a C dangling bond (backed by three C, a C on a Si site of the top layer) near the interface of SiO2 on the polar faces of 4H-SiC (model 4), 0.9 Å into the 4H-SiC from interface 1, the Si face, (0001), of 4H-SiC against SiO2, total charge 0, reaction: C-H + NH3 → C-NH2 + H2
functional: HISS
remark: one path at one site in one model; the bonds that change differ from those named; not checked against measurements
ΔE<sub>IS</sub> relative to a lone neutral passivated DB and NH<sub>3</sub> gas: 0.57 eV
energy at the top of the reaction barrier, taking the isolated uncharged passivated site plus NH<sub>3</sub> in vacuum as zero: 4.59 eV
energy of the final state with respect to the neutral passivated site alone and a free NH<sub>3</sub> molecule: 1.45 eV

corundum (aluminum oxide), Y<sub>Al</sub>–Ga<sub>Al</sub> pair, charge +1, spin 1/2, about C1 symmetry, nucleus: Y with 8 O at 2.07 to 3.07 Å, part of the defect, 4.24 Å from the atom with the most spin
functional: HSE06 hybrid DFT
Voronoi atomic spin population ρ: 0.005 electrons
s-projected spin magnetization within the atom's PAW sphere: 0.001 electrons
p-orbital spin population in the atom's PAW sphere: 0.008 electrons
integrated d spin density inside the atomic PAW sphere: 0.005 electrons
f-orbital spin population in the atom's PAW sphere: 0.002 electrons